Simulation summary

| formula | system | functional | remark | removal energy at the easiest site found, with any ligands taken from the surface [eV] |
|---|---|---|---|---|
| silicon (110), monolayer hydrogen-terminated (one H per top Si atom), after 9.6 H per nm² are replaced by bromine | removal of one surface atom as SiBr(g), 1.25 nm² cell | r²SCAN+rVV10 | not checked against measurements; a rebuilt layer, which a real surface needn't reach; an upper bound | 5.33 |
| Br-covered Mo(110) at a coverage of 14.3 Br atoms/nm², starting from the clean surface | removal of one surface atom as MoBr5(g), 0.84 nm² cell | rev-vdW-DF2//r²SCAN+rVV10 | not checked against measurements; a rebuilt layer, which a real surface needn't reach; an upper bound | -0.46 |
| Br-adsorbed TiN(100) (θ = 16.8 Br/nm², initially adsorbate-free surface) | removal of one surface atom as Ti(g), 0.71 nm² cell | RPBE//r²SCAN+rVV10 | not checked against measurements; a rebuilt layer, which a real surface needn't reach; an upper bound; the slab may be too thin | 10.02 |
| rearranged form of amorphous SiO2 with OH, after replacing 4.1 OH per nm² by F | removal of one surface atom as SiF4(g), 1.45 nm² cell | HSE06//r²SCAN+rVV10 | not checked against measurements; a rebuilt layer, which a real surface needn't reach; an upper bound; one patch of a glass that a learned potential made | 8.32 |
| rearranged form of bare monoclinic HfO2(001), after adsorbing 11.4 HBr per nm² | removal of one surface atom as H2O(g), 1.05 nm² cell | r²SCAN+rVV10 | not checked against measurements; a rebuilt layer, which a real surface needn't reach; an upper bound | 1.87 |
| AlN(10-10), with one OH on each top Al and one H on each top N, after adsorbing 4.3 HCl per nm² | removal of one surface atom as NH3(g), 0.93 nm² cell | r²SCAN+rVV10 | not checked against measurements; a rebuilt layer, which a real surface needn't reach; an upper bound; the starting surface has a lower form | 2.45 |
| N-adsorbed RuAl(110) (θ = 4.0 N/nm², initially adsorbate-free surface) | removal of one surface atom as Ru(g), 1.00 nm² cell | rev-vdW-DF2//r²SCAN+rVV10 | not checked against measurements; an upper bound; r2SCAN+rVV10's magnetism here may be an artefact | 8.60 |
| F-covered Cu(110) at a coverage of 11.2 F atoms/nm², starting from the clean surface | removal of one surface atom as CuF2(g), 0.72 nm² cell | RPBE//r²SCAN+rVV10 | not checked against measurements; a rebuilt layer, which a real surface needn't reach; an upper bound | 1.67 |